Computed values

HSE06 gives Cs2TlCl5 in I4mm (-0.75% uniaxial strain along [110]) a length of lattice vector a of 7.889 Å, a lattice parameter c of 9.894 Å, a volumetric mass density of 3.492 g/cc, an avg. NN distance rNN of 2.801 Å, a shortest center-to-vertex distance in the Cl coordination polyhedron of 2.456 Å and a d_max from Cl to its first coordination shell of 2.550 Å.